When shear displacement of 1/3[-12-10] across the (10-11) slip plane in Ru (P63/mmc, hexagonal) is calculated with r2SCAN (remark: not checked against measurements), the unstable SFE with both in-plane and out-of-plane relaxation is 1529 mJ/m² and the position of the unstable stacking fault as a fraction of the slip vector (normal and lateral relaxation) is 0.54.

We ran RPBE//rev-vdW-DF2 on Al/Sc-terminated Al3Sc(111) with adsorbed CH2CHCHC (remark: the same calculation in rev-vdW-DF2 missed its lab check) and found that its formation energy ΔEf with respect to gaseous CH4 and H2 is 5.50 eV.

When [RuF2(H2O)4]⁺(aq) + F⁻(aq) ⇌ [RuF3(H2O)3](aq) + H2O is calculated with r2SCAN-D4/SMD//B3LYP-D4 with no outer waters (remark: the same calculation in ωB97M-V/SMD missed its lab check; the method's mean absolute error on like measurements is 8.8 log units), the log₁₀ K_bind (25 °C) is 15.6.

We ran r2SCAN on Ge (Fd-3m) (in shear on (111) along [-1-12], other stresses relaxed) and found that its Cauchy shear stress at 1.4% shear strain is 0.66 GPa, its Cauchy shear stress at 3.5% shear strain is 1.69 GPa, its Cauchy shear stress at 7% shear strain is 3.47 GPa, its Cauchy shear stress at 10.5% shear strain is 5.28 GPa, its Cauchy shear stress at 14% shear strain is 6.84 GPa and its Cauchy shear stress at 17.5% shear strain is 8.31 GPa.